Calculations on TiVPt6 (P4/mmm) with r²SCAN+rVV10 yield a density of electronic states g(E) within roughly 0.4 eV on either side of the Fermi level of 0.646 states/eV per atom, a spin polarisation of the electronic states near the Fermi level of 44.36 % and a largest on-site spin moment of 1.807 μ_B.
Calculations on ScSe (P6_3/mmc, hexagonal) with SCAN yield a density of electronic states g(E) within roughly 0.4 eV on either side of the Fermi level of 0.488 states/eV per atom.
Calculations on Co7Ge4 (P-6m2, hexagonal) with DFT (PBEsol) yield a density of electronic states g(E) within roughly 0.4 eV on either side of the Fermi level of 1.201 states/eV per atom, a spin polarisation of the electronic states near the Fermi level of -26.40 % and a largest on-site spin moment of 1.007 μ_B.
With r2SCAN meta-GGA, we obtain for InCuAg3 (Pnma, orthorhombic) an a of 6.841 Å, a unit-cell edge length b of 3.119 Å, a cell parameter along the c axis of 15.96 Å, a theoretical density of 9.792 g/cm3, a mean NN distance of 2.692 Å and a closest atom–atom distance of 2.458 Å.
With DFT (PBEsol), we obtain for a neutral germanium vacancy defect in InNaGe (F-43m, cubic) (calculated in a cell of 24 atoms) a density of electronic states g(E) within roughly 0.4 eV on either side of the Fermi level of 0.164 states/eV per atom.
With PBEsol+SOC, we obtain for aluminum incorporated on the gallium sublattice in Ga2V5Si (I4/mcm, tetragonal) (Al doping level: 25%) a density of electronic states g(E) within roughly 0.4 eV on either side of the Fermi level of 0.637 states/eV per atom.
Calculations on a (110) slab of AlRu2Ta3 (P4/mmm, tetragonal) (8.4-Å-thick slab) with DFT (PBEsol) yield an E_surf of 2.33 J/m2.
With DFT (PBEsol), we obtain for a neutral hafnium vacancy defect (next to 4 C and 2 N) in Hf5CN4 (I4/mmm, tetragonal) (supercell size: 50 atoms, reference: pure elements) a formation enthalpy of 5.51 eV.
With MS0, we obtain for neutral interstitial potassium in Tl13Na3K8 (R-3m, rhombohedral) (calculated in a cell of 24 atoms) (remark: doubtful: the average over energy may be far from the value at the Fermi level itself, and can even change the other way) a density of electronic states g(E) within roughly 0.4 eV on either side of the Fermi level of 0.302 states/eV per atom.
With r2SCAN meta-GGA, we obtain for a (110) slab of RhLaP (I4_1md, tetragonal) (7.2-Å-thick slab) an E_surf of 1.17 J/m2.
With DFT (PBEsol), we obtain for a neutral Ba vacancy (site 2 of 2) in Ba6PdAu2Ag (R3) (30-atom cell, from the pure elements) a formation enthalpy of 1.46 eV.
With r2SCAN meta-GGA, we obtain for the (11-20) surface of SrMgAg2In2 (P-3m1) (9.4 Å film) a mean NN distance of 2.926 Å, a film thickness (nucleus to nucleus) of 7.523 Å and a closest atom–atom distance of 2.751 Å.
Calculations on Al (Fm-3m, cubic) with r2SCAN meta-GGA yield a density of electronic states g(E) within roughly 0.2 eV on either side of the Fermi level of 0.368 states/eV per atom and an average Fermi velocity of 14.87 10⁵ m/s.
With r²SCAN+rVV10, we obtain for NbCoGe (Pnma) a V/N of 13.8 Å^3/atom.
Calculations on lanthanum incorporated on the barium sublattice in AlPtCaBa (R3m, rhombohedral) (substituted fraction x = 1/7) with MS1 (remark: doubtful: it includes the strain energy of another functional's geometry) yield an energy of substitution of -0.29 eV.
Calculations on Ga2In2Se3Te (Pm, monoclinic) with r²SCAN+D3(BJ)-ATM yield a V/N of 28.7 Å^3/atom.
With HSE12, we obtain for the (100) surface of Pd3Bi (Pmma) (21.1 Å film) a workfunction of 4.54 eV.
Calculations on a (110) slab of Al5PdRh4 (P4/mmm, tetragonal) (4.2-Å-thick slab) with HSE06 hybrid DFT (remark: doubtful) yield a workfunction of 4.77 eV.
Calculations on a (100) slab of SnRh3 (I4/mmm, tetragonal) (7.9-Å-thick slab) with DFT (PBEsol) yield a calculated VBM–CBM gap of 0.00 eV.
Calculations on CdSrH4F8 (F222, orthorhombic) with DFT (PBEsol) yield an average electron effective mass of 0.61 m0.
Calculations on Co2CuFeLa4Ge8 (Cm, monoclinic) with MACE-MPA-0 (machine-learned potential) yield an aggregate shear-wave velocity V_S of 2.451 km s⁻¹ and a Debye temperature Θ_D from the average sound velocity of 300.3 K.
Calculations on NiCu3Ca8 (Pm, monoclinic) with DFT (PBEsol) yield a formation energy from the elements of -0.09 eV/atom.
Calculations on Hg3Pd6Mg3LaSr2 (F222, orthorhombic) with HSE06 hybrid DFT (remark: doubtful: it includes the strain energy of another functional's geometry) yield an alloy formation enthalpy from the I-4m2 parent compounds SrMgPd2Hg and LaMgPd2Hg of 5.970 meV/atom.
Calculations on AuTa2 (Fmmm, orthorhombic) with r2SCAN meta-GGA yield a density of electronic states g(E) within roughly 0.4 eV on either side of the Fermi level of 0.612 states/eV per atom.